First-principles data

When the (100) surface of Hf3CSb (Cmcm) (5.2 Å film) is calculated with GGA-PBEsol, the work function Φ is 3.67 eV.